Calculated properties

compound & symmetry & functional & result \\
\hline
C14H12N4O3S & P21, No. 4 & r2SCAN+rVV10 & 2p orbital population per N atom (occupied states) 3.2; occupied N 2p band centre relative to the VBM -5.07 eV; 3p orbital population per S atom (occupied states) 2.7; occupied S 3p band centre relative to the VBM -5.12 eV \\
La6Zn5Sn & Cmmm, No. 65 & r2SCAN & volume per atom 27.4 A^3/atom \\
Mg3Ir3Ga2B & P-62m, No. 189 & r2SCAN & volume-specific absorption cross-section σ_abs/V of a small sphere in H₂O (400–700 nm) 12 μm²/μm³; volume-specific absorption cross-section σ_abs/V of a small sphere in H₂O (700–1350 nm) 6.3 μm²/μm³ \\
Hf4InSnC2 & P-6m2, No. 187 & r2SCAN & average Bader charge of Hf 1.63 e; average Bader charge of In -0.95 e; average Bader charge of Sn -0.98 e; average Bader charge of C -2.29 e \\
CaCu4Zn8 & I4/mmm, No. 139 & r2SCAN & unscreened Drude plasma energy 5.54 eV; lowest plasmon frequency 12.49 eV; plasmonic figure of merit −ε′/ε″ at 633 nm 1.3; solar absorptance of an opaque sample 22 %; visible light transmittance of a 10 nm film 27 %; width of the hyperbolic frequency range 0.00 eV \\
Li3IrH4 & Cmcm, No. 63 & r2SCAN shifted to the HSE06 gap & RI at 589 nm (along a) 0.31; RI at 589 nm (along b) 2.30; RI at 589 nm (along c) 2.34 \\
V2Rh9Al & P4/mmm, No. 123 & r2SCAN & ⟨V_Bader⟩(V) 9.0 Å^3; ⟨V_Bader⟩(Rh) 15.4 Å^3; ⟨V_Bader⟩(Al) 5.9 Å^3 \\
YScAl3Si2 & Cm & r2SCAN & volume-specific absorption cross-section σ_abs/V of a small sphere in H₂O (400–700 nm) 11 μm²/μm³; volume-specific absorption cross-section σ_abs/V of a small sphere in H₂O (700–1350 nm) 4.3 μm²/μm³ \\
Na2MnNp2S6 & C2/m & r2SCAN & splitting between the top valence band and the next same-spin band 0.23 eV \\
Rb2Ag2HgCl6 & R-3m, No. 166 & r2SCAN+rVV10 & EFG Vzz (Cl) 11.8 ×10²¹ V/m²; asymmetry parameter η of the Cl EFG tensor 0.37; size of the Cl NMR quadrupolar coupling CQ 23.3 MHz; highest zero-field quadrupole resonance frequency of the Cl nuclei 11.9 MHz \\
Ag2TeS & C2, No. 5 & r2SCAN & Ag 4d partial density of states at the Fermi level per eV per Ag atom 0.13; Te 5s partial density of states at the Fermi level per eV per Te atom 0.013; Te 5p partial density of states at the Fermi level per eV per Te atom 0.62; S 3p partial density of states at the Fermi level per eV per S atom 0.38 \\
Ba3Ir4Zn2 & C2/m, No. 12 & r2SCAN & plasma frequency 2.51 eV; root-mean-square Fermi velocity 3.08 ×10⁵ m/s; bulk resistivity × electron mean free path 28.1 ×10⁻¹⁶ Ω m²; minimum plasma frequency 1.60 eV; maximum Drude plasma frequency 2.97 eV; resistivity scaling figure of merit ρλ for the best axis 20.0 ×10⁻¹⁶ Ω m² \\
CaScCu2 & P4/mmm, No. 123 & r2SCAN & unscreened Drude plasma energy 5.06 eV; unscreened plasma energy (minimum over polarisation directions) 4.38 eV; lowest plasmon frequency 11.75 eV; plasmonic figure of merit −ε′/ε″ at 633 nm 0.39; solar absorptance of an opaque sample 39 %; visible light transmittance of a 10 nm film 45 % \\
L1₁-ordered PtCu & - & r2SCAN & ε″ (interband, 0.5 eV) 63; ε″ (interband, 0.75 eV) 50; ε″ (interband, 1 eV) 39; ε″ (interband, 1.25 eV) 28; ε″ (interband, 1.5 eV) 21; ε″ (interband, 2 eV) 17 \\
Fe13Co2 & C2/m, No. 12 & r2SCAN & E_form -0.07 eV/atom \\
Heusler Ni2ZrIn & - & r2SCAN & ε″ (interband, 0.5 eV) 47; ε″ (interband, 0.75 eV) 48; ε″ (interband, 1 eV) 21; ε″ (interband, 1.25 eV) 13; ε″ (interband, 1.5 eV) 12; ε″ (interband, 2 eV) 14 \\